Formula  Space group  Theory  Volume [Å³ per atom]
CdPb<sub>6</sub>Te<sub>7</sub>  I4/mmm, #139  DFT-r2SCAN  34